Simulation summary

[ωB97X-D3(BJ)] gaseous SnH2(C2H4), name: (ethylene)dihydridotin: distance from central Sn to ligand H = 1.759 Å, shortest centre–ligand Sn–C bond distance = 2.612 Å, longest centre–ligand distance r_max(Sn–C) = 2.765 Å, C2H4-Sn-H angle = 84 degrees, θ(H–Sn–H) = 94 degrees
[r2SCAN on r2SCAN+rVV10 geometries] Si27C18O45H54 model of organosilicate glass (SiCOH) with a methyl-to-silicon ratio of 2:3, reaction Si-O + H2 → Si-H + H-O of one molecule with one Si-O bond, for one representative 1.64 Å Si–O bond, attacked Si coordinated by 3 O and 1 C, leaving O by 2 Si, Si–O–Si angle 138° (remark: barely checked against measurements; the glass is a bond-switching model; probably about 0.2 eV too low, to judge by coupled cluster on molecules): ΔE‡ (relative to the separated gas molecule and glass) = 2.82 eV, activation energy E_a from the lowest-energy pre-reaction state at the bond = 2.81 eV